DFT results

an individual Ru atom on the (110) surface of W was studied in r²SCAN+rVV10, where its minimum adatom–W distance at the TS of the lowest-barrier hop equals 2.34 Å, its adatom height at the transition state of the easiest hop, relative to the clean surface's outermost atom equals 1.85 Å, its Bader charge at the saddle point of the lowest-barrier hop equals -0.55 e and its size of the adatom's Hirshfeld spin moment at the activated state of the easiest hop equals 0.00 μB.